* AlHfIr$_{2}$ (space group I4/mmm): r²SCAN Hf quadrupolar coupling magnitude 161 MHz, position of the highest-frequency peak in the hafnium NQR spectrum 34.4 MHz
* IrCaGe (space group P4/nmm): r²SCAN Ir quadrupolar coupling magnitude 135 MHz, position of the highest-frequency peak in the iridium NQR spectrum 67.7 MHz
* AlHg$_{2}$NaF$_{8}$ (space group C2/m): r²SCAN Hg quadrupolar coupling magnitude 147 MHz, position of the highest-frequency peak in the mercury NQR spectrum 73.9 MHz
* HgKF$_{4}$ (space group I4/mcm): r²SCAN Hg quadrupolar coupling magnitude 239 MHz, position of the highest-frequency peak in the mercury NQR spectrum 122 MHz
* CrCo2Ir (space group Ama2): r²SCAN Ir quadrupolar coupling magnitude 205 MHz, position of the highest-frequency peak in the iridium NQR spectrum 111 MHz
* Sc2Ir3Ga (space group P63/mmc): r²SCAN Ir quadrupolar coupling magnitude 568 MHz, position of the highest-frequency peak in the iridium NQR spectrum 310 MHz
* InSr$_{4}$P (space group P4/mmm): r²SCAN In quadrupolar coupling magnitude 142 MHz, position of the highest-frequency peak in the indium NQR spectrum 23.6 MHz, V$_{zz}$(P) -0.62 ×10²¹ V/m², η of the EFG at P 0.00
* La8PdAu2 (space group C2/m): r²SCAN Au quadrupolar coupling magnitude 299 MHz, position of the highest-frequency peak in the gold NQR spectrum 153 MHz
* AuRb$_{3}$Se$_{2}$ (space group R-3c): r²SCAN+rVV10 Au quadrupolar coupling magnitude 713 MHz, position of the highest-frequency peak in the gold NQR spectrum 357 MHz
* IrSrSb$_{2}$ (space group Cmcm): r²SCAN+rVV10 Ir quadrupolar coupling magnitude 167 MHz, position of the highest-frequency peak in the iridium NQR spectrum 83.7 MHz
* AuIrS2 (space group C2/c): r²SCAN Ir quadrupolar coupling magnitude 409 MHz, position of the highest-frequency peak in the iridium NQR spectrum 222 MHz
* GaAuCu$_{2}$Se$_{4}$ (space group I-42m): r²SCAN Au quadrupolar coupling magnitude 53.8 MHz, position of the highest-frequency peak in the gold NQR spectrum 26.9 MHz
* Ga$_{3}$IrSc (space group Pm-3m): r²SCAN Ir quadrupolar coupling magnitude 119 MHz, position of the highest-frequency peak in the iridium NQR spectrum 59.6 MHz
* OsKF$_{6}$ (space group R-3): r²SCAN Os quadrupolar coupling magnitude 68.4 MHz, position of the highest-frequency peak in the osmium NQR spectrum 34.2 MHz
* ZnAuSc (space group P-6m2): r²SCAN Au quadrupolar coupling magnitude 485 MHz, position of the highest-frequency peak in the gold NQR spectrum 242 MHz
* AlScY$_{2}$ (space group P4mm): r²SCAN Al quadrupolar coupling magnitude 5.98 MHz, position of the highest-frequency peak in the aluminum NQR spectrum 1.79 MHz
* Bi$_{2}$AuBa$_{4}$As$_{2}$ (space group C2/m): r²SCAN+rVV10 Au quadrupolar coupling magnitude 845 MHz, position of the highest-frequency peak in the gold NQR spectrum 423 MHz
* Zn$_{2}$Ir$_{2}$LaB (space group P4/mmm): r²SCAN Ir quadrupolar coupling magnitude 367 MHz, position of the highest-frequency peak in the iridium NQR spectrum 192 MHz
* LaIrSi (space group P63/mmc): r²SCAN Ir quadrupolar coupling magnitude 432 MHz, position of the highest-frequency peak in the iridium NQR spectrum 216 MHz
* PtIrMgB (space group Amm2): r²SCAN Ir quadrupolar coupling magnitude 286 MHz, position of the highest-frequency peak in the iridium NQR spectrum 153 MHz, V$_{zz}$(Pt) -15.4 ×10²¹ V/m², η of the EFG at Pt 0.05, V$_{zz}$(B) -0.16 ×10²¹ V/m²
* Sn$_{4}$Au$_{2}$Pd (space group C2/m): r²SCAN Au quadrupolar coupling magnitude 156 MHz, position of the highest-frequency peak in the gold NQR spectrum 81.8 MHz
* CsAcHgS3 (space group P21/m): r²SCAN+rVV10 Hg quadrupolar coupling magnitude 153 MHz, position of the highest-frequency peak in the mercury NQR spectrum 80.0 MHz
* AuCa$_{2}$Ba (space group Cmcm): r²SCAN Ca quadrupolar coupling magnitude 0.425 MHz, position of the highest-frequency peak in the calcium NQR spectrum 0.087 MHz, V$_{zz}$(Au) 12.9 ×10²¹ V/m², η of the EFG at Au 0.60, Au quadrupolar coupling magnitude 170 MHz, position of the highest-frequency peak in the gold NQR spectrum 90.0 MHz
* IrMgP (space group Pnma): r²SCAN Ir quadrupolar coupling magnitude 282 MHz, position of the highest-frequency peak in the iridium NQR spectrum 162 MHz
* Pd$_{2}$NiBa$_{8}$ (space group C2/m): r²SCAN+rVV10 Pd quadrupolar coupling magnitude 117 MHz, position of the highest-frequency peak in the palladium NQR spectrum 34.1 MHz
* Pt2AgAu (space group C2/m): r²SCAN Au quadrupolar coupling magnitude 95.5 MHz, position of the highest-frequency peak in the gold NQR spectrum 49.7 MHz
* Ga$_{2}$IrSc (space group P2$_{1}$/m): r²SCAN Ir quadrupolar coupling magnitude 257 MHz, position of the highest-frequency peak in the iridium NQR spectrum 130 MHz
* Ga$_{2}$Ir$_{2}$Ba (space group I4/mmm): r²SCAN Ir quadrupolar coupling magnitude 489 MHz, position of the highest-frequency peak in the iridium NQR spectrum 244 MHz
* CaAuBi (space group P63mc): r²SCAN+rVV10 Au quadrupolar coupling magnitude 71.5 MHz, position of the highest-frequency peak in the gold NQR spectrum 35.8 MHz
* IrRu$_{3}$Hf$_{4}$ (space group I4/mmm): r²SCAN Ir quadrupolar coupling magnitude 24.4 MHz, position of the highest-frequency peak in the iridium NQR spectrum 12.2 MHz
* CsHgIn2Br8 (space group R-3): r²SCAN+rVV10 Hg quadrupolar coupling magnitude 2.47 MHz, position of the highest-frequency peak in the mercury NQR spectrum 1.24 MHz
* YHfTiIr₂ (space group I4̄m2, no. 119): r²SCAN Ir quadrupolar coupling magnitude 337 MHz, position of the highest-frequency peak in the iridium NQR spectrum 169 MHz